Calculated properties

Within HSE06+D3(BJ), manganese diiodide in C2/m (lattice fixed to that of MnAt₂) is found to have an electron effective mass of 0.63 m₀.
Within MS1, silver hydrogen fluoride in P6₃/mmc (biaxial ε∥ = +1.6%, (0001) plane) is found to have an electron effective mass of 0.58 m₀.
chalcopyrite cadmium silicon diarsenide (biaxial ε∥ = -1.5%, (100) plane) was studied in vdW-DF2, where its electron effective mass equals 0.05 m₀.
strontium platinum oxide (SrPtO₃) in P6₃22 (lattice fixed to that of CaPtO₃) was studied in LDA (remark: doubtful), where its electron effective mass equals 1.76 m₀.
Within rVV10, CBr4 in I-42m is found to have an electron effective mass of 1.12 m₀.
naphthalene (C₁₀H₈) (at 1 GPa) was studied in TASK, where its electron effective mass equals 3.53 m₀.
Al₂SeSCl₂ in Pm (+2.4% uniaxial deformation along [010]) was studied in r²SCAN+D4 (remark: doubtful), where its electron effective mass equals 0.42 m₀.
magnesium mercury selenide (MgHg₂Se₃) in Cc was studied in WC (remark: doubtful: the gap is so narrow that the bands may be inverted), where its electron effective mass equals 0.03 m₀.
thortveitite (Sc2Si2O7) in C2/m (at 5 GPa) was studied in r²SCAN, where its electron effective mass equals 1.90 m₀.
Within GGA-PBEsol, ordered In₀.₅Ga₀.₅P₀.₇₅As₀.₂₅ in Pm (biaxial ε∥ = +1.5%, (001) plane) (remark: doubtful: the gap is so narrow that the bands may be inverted) is found to have an electron effective mass of 0.05 m₀.
In₂GaPAs₂ in I-4m2 was studied in r²SCAN, where its electron effective mass equals 0.04 m₀.
Nb₂SbO₇F in Cmmm (under biaxial strain of +3% in the (001) plane, other dimensions fixed) was studied in mBJ, where its electron effective mass equals 0.34 m₀.
Within TASK, ordered Rb₁.₅KLi₀.₅Bi in R-3m is found to have an electron effective mass of 0.24 m₀.
Within LMBJ, potassium iridium sulfide (KIrS₂) in R-3m is found to have an electron effective mass of 0.56 m₀.
Within GGA-PBEsol, CsK₂AsO₄ in I-42m (-0.5% uniaxial deformation along [110]) is found to have an electron effective mass of 0.43 m₀.
Within SG4, Ba₂TeSe₂ in I4/mmm is found to have an electron effective mass of 0.40 m₀.
Ca2BiTaO6 in C2/m was studied in GGA-PBEsol, where its electron effective mass equals 0.47 m₀.
strontium scandium oxide (Sr₃Sc₂O₆) in I4/mmm was studied in GGA-PBEsol, where its electron effective mass equals 1.31 m₀.
NaSrTiNbO6 in F-43m was studied in BEEF-vdW, where its electron effective mass equals 0.52 m₀.
Within LDA, GeSi₁₃ in Cm (+1.6% uniaxial deformation along [010]) is found to have an electron effective mass of 0.27 m₀.
CaTiPb2O6 in P4mm (+1.5% biaxial strain in the (001) plane, other dimensions held) was studied in GLLB-SC, where its electron effective mass equals 0.40 m₀.
RbKZnTe in F-43m (on the lattice of RbKHgTe) was studied in r²SCAN, where its electron effective mass equals 0.42 m₀.
Within GGA-PBEsol, chalcopyrite CuBSe₂ (biaxial ε∥ = -3%, (001) plane) is found to have an electron effective mass of 0.41 m₀.
Within vdW-DF2, barium lead telluride (BaPb₂Te₃) in P-3m1 is found to have an electron effective mass of 0.19 m₀.